DFT (r2SCAN) predicts that LaMgPd2Al in #119 has a nearest neighbours (Mg–Pd) of 2.61 Å, a nearest neighbours (Pd–Al) of 2.61 Å and a nearest neighbours (La–Pd) of 3.27 Å.